Computed values

tetragonal V8Ni (I4/mmm), neutral vanadium vacancy defect (Va_{V}) (14-fold site), 27-atom cell by r2SCAN meta-GGA -> largest displacement of a host atom 0.210 angstrom
orthorhombic YSc2Hf3Ir6 (Immm) by SG4 -> electronic DOS in a window of about ±0.4 eV centered on the Fermi energy 0.573 states/eV per atom, formation energy referenced to the I4/mmm phases of ScHfIr2 and YHfIr2 4.649 meV per atom
trigonal CsTiO6I (P312) by HSE06 hybrid DFT -> ΔHf -1.5 eV per atom
Ti4C2GeSn (P-6m2), In substituting for Sn, 1 in 4 by r2SCAN+SOC -> ΔE_sub -0.1 eV
tetragonal RhPdAs (P4/nmm), (100)-oriented surface, 9.6 Å film by HISS -> calculated electronic band gap 0.0 eV
monoclinic In3Al2NP4 (Cm), neutral Al vacancy defect (v_{Al}) (next to 1 N), 30-atom cell by r2SCAN meta-GGA -> largest displacement of a host atom 2.270 angstrom
orthorhombic La2OS2 (Ibam) by r2SCAN meta-GGA -> calculated max. energy gap near EF 1.448 eV, calculated energy gap between occupied and unoccupied states 1.448 eV
orthorhombic YPS (Pnma), Sr dopant on an Y site (Sr_{Y}) (site 2 of 2), 1 in 16 by HISS -> calculated max. energy gap near EF 0.638 eV, calculated energy gap between occupied and unoccupied states 0.000 eV
rhombohedral In4Ga3As4Sb3 (R3m) by DFT (PBEsol) -> elastic modulus C33 104.7 GPa, elastic modulus C44 23.20 GPa, Poisson's ratio νH in the Hill approximation 0.280, HV (empirical estimate) 4.071 GPa
orthorhombic TaNb3Mo4 (Pmmm), neutral Mo vacancy defect (v_{Mo}) (next to 6 Nb and 2 Ta), 32-atom cell by HSEsol -> electronic DOS in a window of about ±0.4 eV centered on the Fermi energy 0.657 states/eV per atom
tetragonal CrNi4 (I4/m), (110)-oriented surface, 7.8 Å film by DFT (PBEsol) -> electronic DOS in a window of about ±0.2 eV centered on the Fermi energy 1.614 states/eV per atom
Ru4Ir (R-3m), neutral Ir vacancy, 35-atom cell, Ru-rich by r2SCAN+D3(BJ)-ATM+SOC -> energy of formation 2.8 eV
triclinic MgAuF5 (P-1), Ag dopant on a Mg site (Ag_{Mg}), 1 in 4 by DD-r2SCANH -> calculated max. energy gap near EF 6.506 eV, calculated energy gap between occupied and unoccupied states 6.506 eV, net spin magnetic moment per cell 1 Bohr magnetons, largest single-site spin moment (m_max) 0.732 Bohr magnetons
rhombohedral Ga7AlAs7Sb (R3m), neutral antisite Ga on the As sublattice (Ga_{As}) (site 5 of 7), 48-atom cell, from the pure elements by DFT (PBEsol) -> energy of formation 1.9 eV
trigonal Nb3V8Mo (P3m1), Ti dopant on a Nb site (Ti_{Nb}) (next to 4 Nb and 12 V), 1 in 9 by MACE-MPA-0 (machine-learned potential) -> ΔE_sub 0.4 eV
ZrSnS4 (P21/m) by rVV10 -> ΔHf -1.1 eV per atom